Calculated properties

Q: What does HSE06 give for Al on Hf's site next to Si on Hf's site in monoclinic HfO2 [P21/c] (charge 0, spin 1/2, about C1 symmetry, nucleus: Hf with 7 O at 2.03 to 2.32 Å, 2.14 Å from the atom with the most spin) (remark: a lower, rearranged state exists; the isotropic part lacks core polarization)?
A: The hafnium-177 hyperfine interaction tensor eigenvalue closest to zero is -13.2 MHz, the intermediate-magnitude principal value of the ¹⁷⁷Hf hyperfine tensor is -13.4 MHz and the ¹⁷⁷Hf HFC principal value Aii (greatest in magnitude) is -14.4 MHz.